{"formula": "RhTe2/single-layer GaSe junction", "xc": "r2SCAN+rVV10", "unrelaxed W_sep [J/m^2]": 0.257, "vertical distance between the monolayer and the surface [Å]": 3.49, "work function Φ of the contact [eV]": 5.20, "vacuum level change (sheet-covered minus bare surface) [eV]": -0.409}